First-principles data

- ordered Si0.75Ge0.25O2 (C2/m): PBE0 computed energy band gap 6.22 eV
- ordered GeTe0.25Se0.75, 2D sheet: r²SCAN (remark: doubtful: it relaxed to a cell whose proportions differ from the given one's by over 8%) ionization potential (IP) 4.72 eV
- tantalum arsenide (TaAs) (I4_1md), (100)-oriented surface, film 5.1 angstroms in thickness: GGA-PBE work function φ 4.65 eV
- ordered Cd0.5Zn0.5O (R3m): PET-OMat-S (machine-learned potential) mean atomic volume 14.6 Å³/atom